First-principles data

formula & case & functional & remark & result \\
\hline
gaseous WSCl⁻ & triplet, anion of: chlorosulfidotungsten & ωB97X-D3(BJ) & a ground state's spin is unsure & harmonic vibrational frequency of mode 1 of 4 (ascending order) 41 1/cm; harmonic vibrational frequency of mode 2 of 4 (ascending order) 42 1/cm; harmonic vibrational frequency of mode 3 of 4 (ascending order) 326 1/cm; harmonic vibrational frequency of mode 4 of 4 (ascending order) 532 1/cm \\
α-cristobalite SiO₂(101) surface with 4.9 single silanol groups per nm² & band of the bend of CH bonded to two C and Hf (mixed with the rock of CH3 bonded to N; the 3rd highest in wavenumber of 6 such; 2 modes per cell) at the reacting site after the step O-H* + HfCp(NMe2)3 → O-Hf(C5H5)(NMe2)2* + HNMe2, supercell cross-section 1.6 nm² & DFT (PBEsol) & such values missed their lab check in r2SCAN+rVV10; the product may have lower forms & harmonic vibrational frequency (intensity-weighted average) 1042 1/cm \\
zinc-blende SiGe & Bᵢ center, an ordered alloy, charge -1, Cs symmetry, local vibrational mode: the 3rd highest of 5 found about its light atoms & r2SCAN meta-GGA & the defect has a further local mode, which wasn't calculated; may depend on the cell's size and k-points & mode frequency (harmonic) 517 1/cm; harmonic wavenumber ν̃ after ¹¹B → ¹⁰B isotope substitution of the defect boron atom 538 1/cm; harmonic frequency with one ²⁸Si atom 2.06 Å from the defect's B replaced by ³⁰Si 516 1/cm \\
H-passivated Ge(100)-2×1 surface made up of H–Ge–Ge–H dimers & band of the C-H stretch of CH2 bonded to C and N (mixed with the symmetric C-H stretch of CH3 bonded to N; antisymmetric C-H stretch of CH2 bonded to C and N; the lower in wavenumber of 2 such; one mode per cell) at the reacting site after the step Ge-H* + Hf(NEtMe)4 → Ge-Hf(NEtMe)3* + HNEtMe, supercell cross-section 1.3 nm² & r2SCAN+rVV10 & the product may have lower forms & harmonic normal-mode frequency 2949 1/cm; Morse-estimated fundamental ν01 2816 1/cm; ν̃_harm with H replaced by ²H 2150 1/cm \\